Computed values

With Meep, on r2SCAN with the gap of HSE06, we obtain for quadruple perovskite PbHg3Ti4O12 (Im-3) an efficiency of a flat lens's zone at 633 nm of 74 %.
Calculations on Ni2Al3Si (P-4m2) with DFT-r2SCAN yield a bulk modulus of 136 GPa.
With a learned potential, harmonic, on a structure that the potential relaxed and DFT didn't, we obtain for KNa2LiBe2F8 (P-3) (element: Na) a lowest optical phonon at Γ (negative if imaginary) by a learned potential of 88 cm⁻¹, a highest phonon at Γ without the LO shift by a learned potential of 962 cm⁻¹, a lowest phonon among the waves that double the cell (negative if imaginary) by a learned potential of 39 cm⁻¹, a most imaginary phonon (negative, or 0 if there is none) by a learned potential of 0 cm⁻¹, a top of the phonon spectrum by a learned potential of 1007 cm⁻¹ and a mean phonon frequency by a learned potential of 335 cm⁻¹.
With r2SCAN+rVV10, we obtain for trigonal BiMgZnAlTe2 (P3m1) a volume of 31.1 Å³/atom.
Calculations on B5CN4 (R3m) with DFT-r2SCAN yield a shear modulus of 367 GPa and a Young's modulus of 829 GPa.
With DFT-r2SCAN, we obtain for corundum-type In2O3 (01-12) a surface energy of 1.32 J/m2.
Calculations on tetragonal SrB5C (P4mm) with DFT-r2SCAN yield a shear modulus of 139 GPa and a Young's modulus of 330 GPa.
Calculations on tetragonal Fe3Be2Si3 (P4/mmm) with r2SCAN with spin-orbit coupling yield an inversion energy by r2SCAN (negative if inverted) of -0.45 eV.